Simulation summary

- monoclinic Pt6RuMg (space group No. 12): r2SCAN meta-GGA magnetisation μ0M 0.25 T, electron spin polarisation at εF 1 %
- cubic Ca4Ag3CsBr12 (space group No. 204): r2SCAN+rVV10 energy above the ground-state hull 34 meV atom⁻¹, cohesive energy 3.54 eV atom⁻¹, mass per unit volume 4.27 g cm⁻³